Relaxed structures from a DFT study of SiH3Cl adsorbed on Ni/Si-terminated NiSi(111) precovered with 1.9 Me-amd per nm²

They can include metastable forms and reference structures, such as a clean host or a free molecule. Learned potentials proposed many of the starting structures, and made any amorphous part.

A slab (C12ClH30N6Ni56Si65), relaxed in rev-vdW-DF2 with the first 68 atoms held:
170
Lattice="12.7812 0 0 -2.3901 12.0786 0 0 0 27.5" pbc="T T F"
Si 12.391 1.375 6
Si 5.402 4.395 6
Si 11.196 7.415 6
Si 4.207 10.434 6
Ni 7.761 0.351 6.214
Ni 0.773 3.371 6.214
Ni 6.566 6.391 6.214
Ni -0.422 9.41 6.214
Si 2.795 2.331 6.349
Si 8.588 5.351 6.349
Si 1.6 8.37 6.349
Si 7.393 11.39 6.349
Si 8.068 2.721 6.425
Si 1.08 5.741 6.425
Si 6.873 8.76 6.425
Si -0.115 11.78 6.425
Ni 10.09 1.681 6.56
Ni 3.102 4.701 6.56
Ni 8.895 7.72 6.56
Ni 1.907 10.74 6.56
Si 5.46 0.657 6.774
Si 11.253 3.677 6.774
Si 4.265 6.697 6.774
Si 10.058 9.716 6.774
Ni 4.741 2.824 7.511
Ni 10.534 5.844 7.511
Ni 3.546 8.863 7.511
Ni 9.339 11.883 7.511
Ni 1.213 1.257 7.78
Ni 7.006 4.277 7.78
Ni 0.018 7.296 7.78
Ni 5.811 10.316 7.78
Si 7.483 0.404 8.517
Si 0.494 3.424 8.517
Si 6.288 6.444 8.517
Si -0.7 9.463 8.517
Ni 8.646 2.4 8.731
Ni 1.658 5.42 8.731
Ni 7.451 8.439 8.731
Ni 0.463 11.459 8.731
Si 10.668 1.36 8.866
Si 3.16 1.75 8.942
Si 3.68 4.38 8.866
Si 8.953 4.77 8.942
Si 9.473 7.399 8.866
Si 1.965 7.789 8.942
Si 2.485 10.419 8.866
Si 7.758 10.809 8.942
Ni 5.182 0.71 9.077
Ni 10.975 3.73 9.077
Ni 3.987 6.749 9.077
Ni 9.78 9.769 9.077
Si 6.345 2.706 9.291
Si -0.643 5.725 9.291
Si 5.15 8.745 9.291
Si -1.838 11.765 9.291
Ni -0.166 1.853 10.028
Ni 5.627 4.873 10.028
Ni -1.362 7.892 10.028
Ni 4.432 10.912 10.028
Ni 9.087 0.286 10.296
Ni 2.099 3.306 10.296
Ni 7.892 6.325 10.296
Ni 0.904 9.345 10.296
Si 8.368 2.453 11.033
Si 1.38 5.472 11.033
Si 7.173 8.492 11.033
Si 0.185 11.512 11.033
Ni 3.738 1.446 11.243
Ni 8.334 10.476 11.213
Ni 9.529 4.466 11.25
Ni 2.535 7.493 11.289
Si 5.75 0.373 11.406
Si 11.512 3.387 11.407
Si 4.532 6.407 11.417
Si 10.372 9.427 11.427
Si 2.876 9.827 11.427
Si 11.013 0.774 11.468
Si 4.037 3.805 11.458
Si 9.85 6.802 11.498
Ni 6.041 2.728 11.556
Ni -0.915 5.744 11.607
Ni 4.906 8.757 11.575
Ni -2.122 11.788 11.575
Si 1.462 1.698 11.729
Si 7.262 4.718 11.746
Si 0.241 7.769 11.767
Si 6.039 10.812 11.768
Ni 0.643 3.878 12.581
Ni 6.459 6.908 12.578
Ni -0.471 9.961 12.608
Ni 7.607 0.915 12.657
Ni 8.735 8.377 12.82
Ni 1.785 11.376 12.783
Ni 9.933 2.324 12.863
Ni 2.929 5.329 12.85
Si 3.396 1.329 13.637
Ni 3.461 9.336 13.611
Si 7.949 10.421 13.584
Ni 11.478 0.411 13.689
Ni 4.468 3.42 13.703
Si 9.205 4.409 13.656
Si 2.155 7.363 13.675
Ni 10.386 6.467 13.754
Ni 1.068 1.481 13.87
Si 6.49 2.457 13.882
Ni 6.868 4.652 13.889
Ni 5.622 10.78 13.941
Si 11.895 2.68 13.999
Si -0.146 5.561 14.025
Si 4.875 5.726 14.022
Ni -0.112 7.797 13.958
Si 5.684 8.56 13.985
Si 10.67 8.854 14.004
Si -1.797 11.338 13.964
Si 2.235 3.576 14.212
Si 8.109 6.654 14.219
Si 1.282 9.692 14.232
Si 3.533 11.601 14.182
Si 9.298 0.545 14.269
N 11.94 3.45 15.583
N 4.965 6.543 15.585
C 0.165 4.54 15.72
C 6.002 7.615 15.702
N 1.534 3.99 15.768
N 7.367 7.073 15.75
N 1.193 10.305 15.976
N 3.011 11.83 15.957
H 7.244 0.692 16.256
H 10.308 2.379 16.322
H 3.239 5.606 16.297
H -0.195 8.77 16.281
H 8.747 10.09 16.338
C 10.855 3.312 16.537
H 10.12 4.141 16.47
C 3.876 6.467 16.546
H 3.226 7.368 16.52
C 1.939 11.275 16.547
H 4.75 9.048 16.748
C 6.274 0.612 16.769
H 2.871 2.77 16.825
H -1.084 5.94 16.822
H 6.492 9.363 16.85
C 0.148 9.678 16.8
H 12.246 0.152 16.921
H 5.861 1.629 16.878
C -0.099 5.457 16.912
H 8.846 6.114 16.877
H 0.665 6.249 16.918
C 5.733 8.568 16.863
H -0.73 10.334 16.925
C 1.894 3.255 16.978
C 7.874 6.605 17.035
H 1.153 2.466 17.214
Si 8.888 11.182 17.337
H 7.191 5.868 17.498
H 11.227 3.256 17.573
H 4.251 6.339 17.575
H 8.034 7.434 17.745
H 7.572 11.773 17.706
H 6.46 0.174 17.761
H 5.767 8.067 17.845
H 0.531 9.387 17.789
H 1.986 3.925 17.851
H -0.057 4.927 17.877
C 1.54 11.754 17.92
H 0.45 11.743 18.03
H 4.28 0.696 18.098
H 1.958 11.109 18.711
Cl 9.668 10.292 19.07

A slab (C12ClH30N6Ni56Si65), relaxed in rev-vdW-DF2 with the first 68 atoms held:
170
Lattice="12.7812 0 0 -2.3901 12.0786 0 0 0 30" pbc="T T F"
Si 12.391 1.375 6
Si 5.402 4.395 6
Si 11.195 7.415 6
Si 4.207 10.434 6
Ni 7.761 0.351 6.214
Ni 0.773 3.371 6.214
Ni 6.566 6.391 6.214
Ni -0.422 9.41 6.214
Si 2.795 2.331 6.349
Si 8.588 5.351 6.349
Si 1.6 8.37 6.349
Si 7.393 11.39 6.349
Si 8.068 2.721 6.425
Si 1.08 5.741 6.425
Si 6.873 8.76 6.425
Si -0.115 11.78 6.425
Ni 10.09 1.681 6.56
Ni 3.102 4.701 6.56
Ni 8.895 7.721 6.56
Ni 1.907 10.74 6.56
Si 5.46 0.657 6.774
Si 11.253 3.677 6.774
Si 4.265 6.697 6.774
Si 10.058 9.716 6.774
Ni 4.741 2.824 7.511
Ni 10.534 5.844 7.511
Ni 3.546 8.863 7.511
Ni 9.339 11.883 7.511
Ni 1.213 1.257 7.78
Ni 7.007 4.277 7.78
Ni 0.018 7.296 7.78
Ni 5.811 10.316 7.78
Si 7.483 0.404 8.517
Si 0.494 3.424 8.517
Si 6.288 6.443 8.517
Si -0.701 9.463 8.517
Ni 8.646 2.4 8.731
Ni 1.658 5.42 8.731
Ni 7.451 8.439 8.731
Ni 0.463 11.459 8.731
Si 10.668 1.36 8.866
Si 3.16 1.75 8.942
Si 3.68 4.379 8.866
Si 8.953 4.77 8.942
Si 9.473 7.399 8.866
Si 1.965 7.789 8.942
Si 2.485 10.419 8.866
Si 7.758 10.809 8.942
Ni 5.182 0.71 9.077
Ni 10.975 3.73 9.077
Ni 3.987 6.749 9.077
Ni 9.78 9.769 9.077
Si 6.345 2.706 9.291
Si -0.643 5.725 9.291
Si 5.15 8.745 9.291
Si -1.838 11.765 9.291
Ni -0.167 1.853 10.028
Ni 5.627 4.873 10.028
Ni -1.362 7.892 10.028
Ni 4.432 10.912 10.028
Ni 9.087 0.286 10.296
Ni 2.099 3.305 10.296
Ni 7.892 6.325 10.296
Ni 0.903 9.345 10.296
Si 8.368 2.453 11.033
Si 1.38 5.472 11.033
Si 7.173 8.492 11.033
Si 0.185 11.512 11.033
Ni 3.735 1.418 11.225
Ni 9.548 4.465 11.238
Ni 2.506 7.497 11.288
Ni 8.319 10.5 11.275
Si 5.77 0.383 11.407
Si 11.567 3.397 11.398
Si 4.506 6.4 11.409
Si 10.337 9.429 11.421
Si 2.835 9.865 11.438
Si 11.046 0.767 11.456
Si 4.013 3.799 11.512
Si 9.84 6.833 11.456
Ni 4.816 8.759 11.503
Ni 6.063 2.741 11.606
Ni -0.934 5.764 11.59
Ni -2.109 11.786 11.564
Si 7.268 4.706 11.694
Si 1.441 1.735 11.768
Si 0.218 7.775 11.783
Si 6.021 10.766 11.873
Ni 0.715 3.929 12.541
Ni 7.707 0.877 12.612
Ni 6.42 6.917 12.602
Ni -0.558 9.992 12.691
Ni 9.988 2.342 12.808
Ni 8.681 8.313 12.84
Ni 1.744 11.397 12.832
Ni 3 5.391 12.955
Si 3.394 1.377 13.617
Si 9.16 4.331 13.613
Si 8.12 10.456 13.642
Ni 11.625 0.439 13.699
Ni 4.496 3.452 13.737
Ni 10.213 6.416 13.7
Si 2.146 7.406 13.685
Si 5.409 8.628 13.707
Ni 3.3 9.477 13.655
Ni 6.85 4.434 13.821
Ni 1.077 1.678 13.948
Si 10.609 8.761 13.933
Si 6.345 2.238 14.027
Si 11.924 2.843 14.01
Si -0.591 5.341 13.957
Ni -0.2 7.617 13.962
Si 3.702 11.841 13.951
Si 5.015 5.744 14.068
Si -1.497 11.505 14.11
Si 9.408 0.701 14.232
Si 7.949 6.474 14.201
Si 1.066 9.633 14.229
Ni 5.793 10.836 14.193
Si 2.287 3.563 14.276
H 9.741 3.029 15.852
N 5.156 6.231 15.884
N 9.2 1.022 16.019
H 3.139 5.676 15.967
N 7.472 6.764 15.968
N 0.861 10.079 16.012
N -1.241 11.161 15.968
H 9.537 11.736 16.11
H 9.515 7.168 16.17
H 2.652 9.034 16.209
N 5.899 10.994 16.183
H 5.003 9.127 16.381
C 9.581 2.285 16.643
C 6.271 6.562 16.559
C -0.165 10.711 16.619
C 3.925 6.007 16.657
C 8.622 7.128 16.812
C 1.978 9.62 16.848
C 10.411 11.655 16.773
C 6.376 12.064 16.781
C 5.544 9.85 17.005
H 3.577 6.936 17.138
H 0.217 0.585 17.177
H 10.52 2.206 17.219
H 2.56 10.47 17.241
H 8.777 2.665 17.295
H 8.492 8.124 17.269
H 4.057 5.226 17.421
H 6.446 9.348 17.402
H 8.812 6.38 17.599
H 10.17 10.958 17.59
H 1.634 8.984 17.679
H 4.902 10.123 17.863
C 6.177 6.654 18.062
C -0.096 10.902 18.115
C 8.864 0.064 18.284
H 5.243 7.135 18.375
H -0.656 11.789 18.424
H 6.179 5.637 18.493
H 7.007 7.209 18.503
H 0.938 11.017 18.456
H 9.49 0.898 18.616
H -0.525 10.03 18.639
H 7.864 0.187 18.733
H 6.897 11.213 18.688
Cl 8.888 9.454 20.11
H -1.428 7.957 20.42
Si 10.253 8.437 21.295
H 9.551 7.297 21.94
H 10.769 9.382 22.319

A slab (C12ClH30N6Ni56Si65), relaxed in rev-vdW-DF2 with the first 68 atoms held:
170
Lattice="12.7812 0 0 -2.3901 12.0786 0 0 0 30" pbc="T T F"
Si 12.391 1.375 6
Si 5.402 4.395 6
Si 11.195 7.415 6
Si 4.207 10.434 6
Ni 7.761 0.351 6.214
Ni 0.773 3.371 6.214
Ni 6.566 6.391 6.214
Ni -0.422 9.41 6.214
Si 2.795 2.331 6.349
Si 8.588 5.351 6.349
Si 1.6 8.37 6.349
Si 7.393 11.39 6.349
Si 8.068 2.721 6.425
Si 1.08 5.741 6.425
Si 6.873 8.76 6.425
Si -0.115 11.78 6.425
Ni 10.09 1.681 6.56
Ni 3.102 4.701 6.56
Ni 8.895 7.721 6.56
Ni 1.907 10.74 6.56
Si 5.46 0.657 6.774
Si 11.253 3.677 6.774
Si 4.265 6.697 6.774
Si 10.058 9.716 6.774
Ni 4.741 2.824 7.511
Ni 10.534 5.844 7.511
Ni 3.546 8.863 7.511
Ni 9.339 11.883 7.511
Ni 1.213 1.257 7.78
Ni 7.007 4.277 7.78
Ni 0.018 7.296 7.78
Ni 5.811 10.316 7.78
Si 7.483 0.404 8.517
Si 0.494 3.424 8.517
Si 6.288 6.443 8.517
Si -0.701 9.463 8.517
Ni 8.646 2.4 8.731
Ni 1.658 5.42 8.731
Ni 7.451 8.439 8.731
Ni 0.463 11.459 8.731
Si 10.668 1.36 8.866
Si 3.16 1.75 8.942
Si 3.68 4.379 8.866
Si 8.953 4.77 8.942
Si 9.473 7.399 8.866
Si 1.965 7.789 8.942
Si 2.485 10.419 8.866
Si 7.758 10.809 8.942
Ni 5.182 0.71 9.077
Ni 10.975 3.73 9.077
Ni 3.987 6.749 9.077
Ni 9.78 9.769 9.077
Si 6.345 2.706 9.291
Si -0.643 5.725 9.291
Si 5.15 8.745 9.291
Si -1.838 11.765 9.291
Ni -0.167 1.853 10.028
Ni 5.627 4.873 10.028
Ni -1.362 7.892 10.028
Ni 4.432 10.912 10.028
Ni 9.087 0.286 10.296
Ni 2.099 3.305 10.296
Ni 7.892 6.325 10.296
Ni 0.903 9.345 10.296
Si 8.368 2.453 11.033
Si 1.38 5.472 11.033
Si 7.173 8.492 11.033
Si 0.185 11.512 11.033
Ni 3.734 1.417 11.226
Ni 9.549 4.465 11.24
Ni 2.506 7.496 11.286
Ni 8.32 10.5 11.271
Si 5.772 0.385 11.406
Si 11.568 3.396 11.4
Si 4.507 6.401 11.407
Si 10.337 9.431 11.418
Si 2.835 9.865 11.438
Si 11.047 0.765 11.457
Si 4.013 3.8 11.512
Si 9.841 6.831 11.455
Ni 4.816 8.762 11.504
Ni 6.064 2.741 11.607
Ni -0.933 5.762 11.591
Ni -2.106 11.787 11.566
Si 7.268 4.706 11.695
Si 1.438 1.738 11.773
Si 0.218 7.776 11.783
Si 6.024 10.767 11.872
Ni 0.717 3.932 12.544
Ni 7.708 0.878 12.613
Ni 6.419 6.917 12.601
Ni -0.56 9.996 12.695
Ni 9.988 2.339 12.808
Ni 8.678 8.307 12.837
Ni 1.746 11.402 12.832
Ni 2.997 5.393 12.954
Si 3.395 1.382 13.617
Si 9.153 4.325 13.614
Si 8.123 10.455 13.638
Ni 11.631 0.434 13.698
Ni 4.494 3.457 13.737
Ni 10.21 6.408 13.698
Si 2.148 7.413 13.683
Si 5.411 8.628 13.71
Ni 3.303 9.484 13.655
Ni 6.845 4.438 13.822
Si 10.608 8.748 13.918
Ni 1.08 1.687 13.958
Si 6.34 2.24 14.029
Si 11.923 2.842 14.005
Si -0.589 5.343 13.961
Ni -0.198 7.621 13.966
Si 3.704 11.846 13.952
Si 5.011 5.75 14.069
Si -1.479 11.516 14.115
Si 9.413 0.697 14.232
Si 7.945 6.472 14.205
Si 1.07 9.64 14.228
Ni 5.794 10.837 14.187
Si 2.289 3.576 14.285
H 9.76 3.018 15.859
N 5.148 6.236 15.887
N 9.209 1.014 16.02
H 3.114 5.747 15.964
N 7.462 6.779 15.972
N 0.846 10.053 16.015
N -1.257 11.131 15.971
H 9.537 11.768 16.074
H 9.481 7.294 16.154
H 2.669 9.058 16.198
N 5.9 10.988 16.176
H 5.002 9.119 16.367
C 9.593 2.274 16.648
C 6.265 6.555 16.564
C -0.202 10.639 16.628
C 3.917 6.02 16.66
C 8.606 7.176 16.809
C 10.375 11.595 16.766
C 6.375 12.056 16.779
C 1.948 9.564 16.856
C 5.515 9.854 17
H 10.531 2.189 17.226
H 3.608 6.94 17.185
H 0.195 0.474 17.271
H 8.789 2.656 17.299
H 8.425 8.144 17.308
H 2.479 10.397 17.346
H 4.026 5.202 17.39
H 6.4 9.361 17.445
H 10.067 10.836 17.503
H 8.858 6.41 17.56
H 1.6 8.846 17.617
H 4.837 10.14 17.823
C 6.165 6.612 18.068
C -0.188 10.709 18.136
C 8.852 0.051 18.283
H 5.301 7.208 18.39
H 6.018 5.591 18.462
H 7.056 7.031 18.538
H 0.828 10.838 18.522
H -0.799 11.536 18.506
H 9.455 0.897 18.624
H -0.585 9.771 18.564
H 7.847 0.143 18.726
H 6.905 11.205 18.682
H 1.443 7.026 20.073
Cl 3.624 8.924 20.326
H 3.605 6.041 20.666
Si 2.67 7.172 20.899
H 2.328 7.285 22.341

A slab (C12H27N6Ni56Si64), relaxed in rev-vdW-DF2 with the first 68 atoms held:
165
Lattice="12.7812 0 0 -2.3901 12.0786 0 0 0 27.5" pbc="T T F"
Si 12.391 1.375 6
Si 5.402 4.395 6
Si 11.195 7.415 6
Si 4.207 10.434 6
Ni 7.761 0.351 6.214
Ni 0.773 3.371 6.214
Ni 6.566 6.391 6.214
Ni -0.422 9.41 6.214
Si 2.795 2.331 6.349
Si 8.588 5.351 6.349
Si 1.6 8.37 6.349
Si 7.393 11.39 6.349
Si 8.068 2.721 6.425
Si 1.08 5.741 6.425
Si 6.873 8.76 6.425
Si -0.115 11.78 6.425
Ni 10.09 1.681 6.56
Ni 3.102 4.701 6.56
Ni 8.895 7.721 6.56
Ni 1.907 10.74 6.56
Si 5.46 0.657 6.774
Si 11.253 3.677 6.774
Si 4.265 6.697 6.774
Si 10.058 9.716 6.774
Ni 4.741 2.824 7.511
Ni 10.534 5.844 7.511
Ni 3.546 8.863 7.511
Ni 9.339 11.883 7.511
Ni 1.213 1.257 7.78
Ni 7.007 4.277 7.78
Ni 0.018 7.296 7.78
Ni 5.811 10.316 7.78
Si 7.483 0.404 8.517
Si 0.494 3.424 8.517
Si 6.288 6.443 8.517
Si -0.701 9.463 8.517
Ni 8.646 2.4 8.731
Ni 1.658 5.42 8.731
Ni 7.451 8.439 8.731
Ni 0.463 11.459 8.731
Si 10.668 1.36 8.866
Si 3.16 1.75 8.942
Si 3.68 4.379 8.866
Si 8.953 4.77 8.942
Si 9.473 7.399 8.866
Si 1.965 7.789 8.942
Si 2.485 10.419 8.866
Si 7.758 10.809 8.942
Ni 5.182 0.71 9.077
Ni 10.975 3.73 9.077
Ni 3.987 6.749 9.077
Ni 9.78 9.769 9.077
Si 6.345 2.706 9.291
Si -0.643 5.725 9.291
Si 5.15 8.745 9.291
Si -1.838 11.765 9.291
Ni -0.167 1.853 10.028
Ni 5.627 4.873 10.028
Ni -1.362 7.892 10.028
Ni 4.432 10.912 10.028
Ni 9.087 0.286 10.296
Ni 2.099 3.305 10.296
Ni 7.892 6.325 10.296
Ni 0.903 9.345 10.296
Si 8.368 2.453 11.033
Si 1.38 5.472 11.033
Si 7.173 8.492 11.033
Si 0.185 11.512 11.033
Ni 3.741 1.452 11.241
Ni 8.335 10.477 11.205
Ni 9.499 4.465 11.263
Ni 2.541 7.494 11.289
Si 5.764 0.384 11.407
Si 11.496 3.388 11.411
Si 4.043 3.808 11.446
Si 4.574 6.422 11.398
Si 10.386 9.444 11.407
Si 2.862 9.852 11.397
Si 11.008 0.777 11.483
Ni 6.039 2.727 11.533
Si 9.854 6.804 11.468
Ni -0.909 5.737 11.59
Ni 4.894 8.778 11.582
Ni -2.126 11.801 11.58
Si 1.466 1.701 11.73
Si 0.235 7.774 11.767
Si 6.04 10.807 11.791
Si 7.217 4.747 11.892
Ni 0.642 3.879 12.581
Ni 6.511 6.952 12.619
Ni -0.466 9.983 12.602
Ni 7.593 0.911 12.732
Ni 2.91 5.338 12.809
Ni 8.783 8.391 12.803
Ni 1.78 11.408 12.772
Ni 9.918 2.327 12.883
Si 3.408 1.362 13.633
Ni 3.355 9.402 13.569
Si 7.978 10.414 13.576
Ni 11.478 0.429 13.706
Ni 4.479 3.46 13.682
Si 9.265 4.445 13.65
Ni 10.475 6.489 13.705
Si 2.17 7.386 13.666
Si 6.582 2.624 13.798
Ni 1.074 1.505 13.873
Si 4.841 5.868 13.907
Si 11.896 2.698 14.016
Si -0.122 5.573 14.006
Ni -0.079 7.818 13.973
Si 5.317 8.412 13.98
Si 10.719 8.874 13.974
Ni 5.633 10.665 13.971
Si -1.801 11.361 13.982
Si 3.569 11.646 14.117
Si 2.243 3.593 14.211
Ni 6.907 4.859 14.19
Si 8.249 6.725 14.247
Si 1.231 9.754 14.24
Si 9.3 0.482 14.289
N 11.953 3.498 15.59
C 0.186 4.586 15.713
N 1.555 4.043 15.761
H 8.958 8.945 15.874
N 3.069 11.869 15.904
N 7.994 7.095 16.01
N 1.186 10.416 15.967
H 7.327 0.697 16.16
H 5.329 3.629 16.248
N 6.711 5.184 16.157
H 10.304 2.462 16.338
H -0.279 8.964 16.301
H 10.125 4.232 16.434
C 10.854 3.398 16.533
C 1.988 11.354 16.514
C 8.542 8.289 16.649
C 6.384 0.593 16.716
C 7.249 6.228 16.747
H 2.901 2.843 16.826
H -1.06 6 16.796
C 0.116 9.857 16.809
H 5.989 1.6 16.91
C 5.824 4.327 16.937
C -0.074 5.52 16.892
H 0.691 6.311 16.882
H -0.722 10.565 16.931
C 1.944 3.362 16.99
H 7.758 8.859 17.172
H 1.194 2.603 17.29
H 5.032 4.902 17.448
H 9.355 8.046 17.355
H 11.213 3.368 17.574
H 6.617 0.094 17.669
H 6.38 3.74 17.691
H 2.083 4.071 17.826
H 0.495 9.553 17.796
H -0.029 5.002 17.864
C 1.638 11.85 17.896
H 0.55 11.921 18.011
H 4.452 0.762 18.083
C 7.054 6.52 18.212
H 6.268 7.283 18.345
H 7.973 6.915 18.662
H 2.012 11.167 18.678
H 6.754 5.626 18.765
